DFT results

At the HSE06 on r2SCAN geometries level, an H atom (of a hydroxyl; nearest O at 0.964 and 2.29 Å; its O has Ga at 2.06 Å (which has 5 O), Zn at 2.14 Å (5 O), In at 2.17 Å (6 O)) at interstitial H (charge +1; as a hydroxyl; nearest metals Ga at 2.3 Å, In at 2.5 Å, Ga at 2.5 Å, Zn at 2.6 Å and Ga at 2.7 Å) in amorphous InGaZnO4 generated with a cooling rate of 270 K/ps (remark: such values missed their lab check, which had only other elements; a learned potential made the glass) shows a ²H QCC (C_Q) of 0.309 MHz and a η (EFG) of 0.05.